Calculated properties

| Crystal | Space group | System | Method | Cleavage energy [J/m²] |
|---|---|---|---|---|
| orthorhombic Ga2 S1 Se1 | Imm2, No. 44 | isolated sheet, 2 layers | r²SCAN+D3(BJ) | 0.26 |
| monoclinic tantalum tin sulfide (TaSnS$_{4}$) | P2$_{1}$/m, No. 11 | isolated sheet, 2 layers | r²SCAN+rVV10 | 0.33 |
| trigonal arsenic(III) selenide | P$\bar{3}$m1, No. 164 | isolated sheet, 3 layers | rVV10 | 0.40 |
| LaH2Cl | R-3m | sheet, 2 layers | r²SCAN+D3(BJ) | 0.23 |
| Sn4TeS7 | P3m1 | sheet, 2 layers | HSE06+D3 | 0.22 |
| monoclinic S3 Se2 Te1 Zr3 | Cm, No. 8 | isolated sheet, 2 layers | r²SCAN+D3(BJ) | 0.33 |
| hexagonal platinum(IV) sulfide | P6$_{3}$mc, No. 186 | isolated sheet, 1 layer | LDA | 0.25 |
| rhombohedral titanium ditelluride | R$\bar{3}$m, No. 166 | isolated sheet, 1 layer | rVV10 | 0.41 |
| monoclinic Cr1 I1 Te2 | C2/m, No. 12 | isolated sheet, 1 layer | r²SCAN+D3(BJ) | 0.31 |